First-principles data

* monoclinic BaRu2O7 (C2): r2SCAN+rVV10 energy of formation -1.34 eV per atom
* Lu3Zn2F13 (C2/m): PBE energy of formation -3.41 eV per atom
* CaYCu4 (Imm2): r2SCAN energy of formation -0.16 eV per atom
* double perovskite Ba2MnWO6: PBE+U energy of formation -2.72 eV per atom
* tetragonal IrAu3Be2 (P4/mmm): r2SCAN energy of formation -0.31 eV per atom
* VCoGa8 (Imma): r2SCAN energy of formation -0.16 eV per atom
* Rb2TiI6 (P-3m1): r2SCAN+rVV10 energy of formation -1.24 eV per atom
* rhombohedral ZrIBr (R-3m): PBE energy of formation -1.07 eV per atom
* rock-salt YBi: r2SCAN+rVV10 energy of formation -1.14 eV per atom [experiment: formation enthalpy -44 kcal/mol (NaCl type)]
* ScSbSe3 (Pnma): r2SCAN+rVV10 energy of formation -1.13 eV per atom
* tetragonal CsMnFeF6 (P41): r2SCAN energy of formation -2.88 eV per atom
* cubic Ti6Co8Ni8Si7 (Fm-3m): r2SCAN energy of formation -0.60 eV per atom
* monoclinic LiMg2AgC6 (Cm): r2SCAN energy of formation 0.35 eV per atom
* orthorhombic BiI3 (Pnma): PBE energy of formation -0.46 eV per atom [experiment: BiI3 (R-3): formation enthalpy -150 kJ/mol (298 K)]
* tetragonal GdScB4C4 (P4/m): r2SCAN energy of formation -0.47 eV per atom
* Rb2Ca2O3(O2)5 (Pm): PBE energy of formation -0.95 eV per atom
* monoclinic Mg5FeGe3 (C2/m): r2SCAN energy of formation -0.18 eV per atom
* hexagonal Mn2BiAs (P-6m2): r2SCAN energy of formation -0.19 eV per atom
* orthorhombic NaW2O6 (Cmcm): r2SCAN energy of formation -2.23 eV per atom
* monoclinic Lu2Co15Cu2 (C2/m): r2SCAN energy of formation -0.05 eV per atom
* hexagonal Mg2ZnN2 (P63/mmc): HSE06 energy of formation -0.53 eV per atom
* rhombohedral CdFeO3 (R-3c): r2SCAN+U energy of formation -1.29 eV per atom
* tetragonal AgBiOSe (P4/nmm): r2SCAN+rVV10 energy of formation -0.75 eV per atom
* monoclinic CsAu2TaTe4 (P2): r2SCAN energy of formation -0.53 eV per atom